Calculated properties

When Sc4CSeS2 (I4/mmm) is calculated with BLYP (remark: doubtful: it includes the strain energy of another functional's geometry), the mixing enthalpy with respect to I4/mmm Sc4CS3 and I4/mmm Sc4CSe3 is 5.512 meV atom⁻¹.